DFT results

Cu₈AgNiPt₂ (P2/m, no. 10), neutral Vac_{Cu} (site 5 of 5), supercell of 24 atoms; HSE06; N(E) within ~0.4 eV of EF 0.279 states/eV per atom
CoNiCu2 (P3m1); PBEsol; N(E) within ~0.4 eV of EF 0.868 states/eV per atom; spin polarisation near the Fermi level -56.75 %; maximum local spin moment 1.653 Bohr magnetons
L21 AlRu₂Nb, vanadium substituting for niobium, 1 out of 8; r2SCAN; N(E) within ~0.4 eV of EF 0.087 states/eV per atom
alpha-MoB2 (P6/mmm), Pd substituting for Mo, 6.25% Pd; HSE12; N(E) within ~0.4 eV of EF 0.308 states/eV per atom